DFT results

- Ag₂GaAl₆ in C2/m, (1 0 0) facet, 4.2 Å thick layer: HSE06 calculated band gap Eg 0.0 eV